In<sub>4</sub>Ga<sub>2</sub>As<sub>2</sub>PSb<sub>3</sub> [C2]; PET-MAD-S 1.6 (machine-learned potential); volume 29 Å^3/atom
K2Ag4S3 [C2/m]; PET-OMAD-S (machine-learned potential); heat of formation -0.5 eV/atom
marcasite-type RuSb2 [Pnnm], Cu substituting for Ru, 1 in 8; DFT (PBE) (remark: doubtful); total magnetic moment per cell 0.477 μB; largest on-site spin moment 0.119 μB
H<sub>2</sub>CdO<sub>2</sub> [P-3m1], two-dimensional crystal, 3 layers; PBE+D3(BJ); ionization energy 4.3 eV